First-principles data

* Ca23MgHf4O32 (space group Cmmm): r²SCAN0 calculated band gap 6.99 eV
* Pd2SnBi (space group Pmmn): r2SCAN compression modulus 107 GPa
* CaRe2O8 (space group P-3m1): r²SCAN+rVV10 heat of formation -2.16 eV atom⁻¹
* NaBa2InO4 (space group P4/mmm): r2SCAN (remark: with most of the surface rearranged) area-weighted mean surface energy from the Wulff construction 0.59 J/m², flatness of the Wulff construction 1, degree of elongation of the equilibrium particle shape 1.13, sphericity of the equilibrium crystal shape 0.942, formation energy of a 5 nm nanoparticle -2.052 eV atom⁻¹
* V5Si3 (space group I4/mcm), (112) surface plane: r2SCAN surface energy per unit area 2.47 J/m²
* NaLuO2 (space group R-3m): r²SCAN+rVV10 net spin moment 0.00 μB/atom
* Zr2Ta2C3 (space group C2/m), oxygen interstitial (O_i): r2SCAN binding energy E_b of one inserted O atom 3.45 eV, volume occupied by a single inserted O atom 0.3 Å³, change in the cell's net magnetic moment due to a single oxygen interstitial 0.00 Bohr magnetons
* Zr3Ta3N (space group Fd-3m): r2SCAN heat of formation -0.51 eV atom⁻¹
* ordered InSb0.75As0.25 (space group P-43m), zinc-on-indium substitution (Zn_In): a hydrogen-like model (on r²SCAN+rVV10's band mass) (remark: a hydrogen-like estimate) acceptor ionisation energy (E_A − E_V) 0.02 eV, ionisation energy of the defect's deepest level with respect to the closer band edge 0.02 eV
* La3YO6 (space group R-3): r²SCAN+rVV10 ρ 5.76 g cm⁻³, E_hull (compound itself excluded from the hull) 19 meV/atom, cohesive energy of the solid 7.18 eV atom⁻¹
* Ni2Ta9S6 (space group P-62m), (11-20) surface plane, spin-paired calculation: r2SCAN surface energy per unit area 1.44 J/m²
* Pr3Th5As8 (space group R-3m), fluorine interstitial (F_i): r²SCAN+rVV10 (remark: 4f moments left out) binding energy E_b of one inserted F atom 3.98 eV, volume occupied by a single inserted F atom 7.3 Å³, change in the cell's net magnetic moment due to a single fluorine interstitial 0.00 Bohr magnetons